1. rutile TiO₂, Zn interstitial (Znᵢ): DD-RSH-CAM (remark: a lower state may be missing; this method missed its lab check on levels) luminescence band width at 300 K for capture of a hole by the defect with charge +1 0.74 eV
2. the aqueous cleavage of the Si-H bond of SiH(SiH3)2-H (a cluster model of silicon) by HCl, 3 further explicit waters, etchant at 1 mol/L, its parts already together, direct path with no adduct: PBE0-D3(BJ)/SMD//B3LYP-D4 (remark: this method missed its lab check) activation free energy at 25 °C (largest rise from the reactants or any earlier minimum) 101.0 kJ mol⁻¹, base-10 logarithm of the per-bond Eyring rate in s⁻¹ at 25 °C and a pre-associated etchant concentration of 1 mol L⁻¹ -4.9
3. the second transition state in the aqueous cleavage of the Si-O bond of SiH2(OSiH3)-OSiH3 (a cluster model of hydrogen silsesquioxane) by OH⁻, 3 further explicit waters, etchant at 1 mol/L, associative path; at this point: Si-O breaks: ωB97M-V/SMD//B3LYP-D4 bond order (Wiberg) of the Si–O linkage to the departing fragment 0.18, q_IAO(central Si) 1.35 e, IAO atomic charge on the departing O atom -1.03 e
4. amorphous InGaZnO4 of low density (4.75 g/cm³), O atom (bonded to 1 In and 2 Ga; 2.99 Å from the defect) at interstitial H (charge -1; as H on metal; nearest metals In at 1.9 Å, In at 1.9 Å, Ga at 3.2 Å, Ga at 3.2 Å and Zn at 3.3 Å): r2SCAN meta-GGA (remark: not checked against measurements; a learned potential made the glass; usually not the lowest form at this charge; includes a lasting rearrangement of the glass; without the cell's charged background, about 0.2 eV higher per unit of positive charge; with the core hole its sign may differ) initial-state O 1s core-level binding energy shift relative to the O average in the defect-free film -0.33 eV, initial-state O 1s core-level shift (CLS) from the same atom's binding energy in the pristine structure -0.14 eV
5. Al substituting for Si at the (211) twin boundary in C11b MoSi2, one solute atom per 0.85 nm²: RPBE (remark: not checked against measurements) ΔW_sep per solute atom (Rice-Wang), solute at the most stable site of either fracture surface, negative for embrittlement 0.58 eV
6. a-SiO₂ surface at a coverage of 4.1 F nm⁻², etch step (*O)SiF3 + HF(g) + NH3(g) → *OH + NH3(g) + SiF4(g) (HF breaking the last Si-O back bond, with NH3 as the proton's relay; once the site has reacted with 1 HF), at the Si that starts bonded to F at 1.56, F at 1.57, F at 1.57 and O at 1.61 Å, whose 1.61 Å bond breaks, 1.45 nm² cell: r²SCAN+rVV10 (remark: one edge is a state of the slab's back; one patch of a glass that a learned potential made; one site of one small amorphous model; the saddle covers only a later part of the step; the surface is metastable, as it has a lower form) computed electronic band gap of the thin slab in the transition structure, with surface states included 6.25 eV
7. surface-fluorinated α-Al₂O₃(0001), 15.3 F nm⁻², ligand transfer F* + BBr3 → Br* + BFBr2, which hands Br to a top Al atom (originally bonded to 3 O and 3 F), 1.37 nm² cell: ωB97M-V//r²SCAN+rVV10 (remark: not checked against measurements; a surface atom is also pulled from its site) energy of the adsorbed products relative to the separated reactants, before desorption 1.55 eV
8. Ruddlesden-Popper phase Sr₃Ti₂O₇, (001) film clamped to the lattice of LaNiO3, space group Ccce: DD-PBE0 on r²SCAN+rVV10 geometries (remark: not checked against measurements) computed Eg 3.81 eV
9. gas-phase dissociative ionization e⁻ + SiCl4(PMe3) → SiCl3(PMe3)⁺ + Cl + 2 e⁻: PBE0-D3(BJ)//ωB97X-D3(BJ) (remark: not checked against measurements) thermochemical threshold Eth(0 K) 8.95 eV
10. Al(C₂H₅)₃F* + TiF₃* → Al(C₂H₅)₂F* + Ti(C₂H₅)F₃* step on the (110) surface of Al₃Ti with Al termination: r²SCAN+rVV10//rev-vdW-DF2 (remark: the same calculation in rev-vdW-DF2 missed its lab check; may include the slab's own magnetism; no saddle was found on the path) energy barrier of the proposed pathway from the isolated adsorbed reactants 0.17 eV
11. antipolar Pbca HfO₂ (100) slab in vacuum (6 cation layers), indexed on a 10.0 × 5.2 × 5.0 Å cell, at -3% biaxial strain, bare: HSE06 on r²SCAN+rVV10 geometries (remark: not checked against measurements) bulk energy difference ΔE (equally strained parent crystal minus unstrained monoclinic P21/c) 147.9 meV per cation
12. aqueous Ge(SiH₃)(OH)₂-SiH₃ + NH₃ reaction (Ge–Si cleavage, SiGe cluster model), 3 further explicit waters, etchant at 1 mol/L, an alternative to the lowest path found, associative path: PBE0-D3(BJ)/SMD//B3LYP-D4 (remark: this method missed its lab check; ωB97M-V's barriers for Ge and SiGe are far above those from measured etch rates) activation free energy at 25 °C (largest rise from the reactants or any earlier minimum) 137.1 kJ mol⁻¹